When KBaCrO4 (Pnma) is calculated with DFT-HSE06, the calculated band gap is 2.13 eV.
We ran DFT-r2SCAN on Cu2HfSeS2 (C2/m) and found that its electron density of states mass is 1.0 m_e, its effective density of conduction states at 300 K is 2.6e+19 per cm³, its distance to the next conduction band is 0.52 eV, its hole mass is 0.73 m_e, its hole density of states mass is 0.99 m_e and its effective density of valence states at 300 K is 2.5e+19 per cm³.